Simulation summary

1. amorphous La50Pb50 oxide: r²SCAN+rVV10 (remark: a learned potential made the glass; the cells have voids) high-frequency dielectric constant ε∞ 4.89, total static dielectric constant 20.5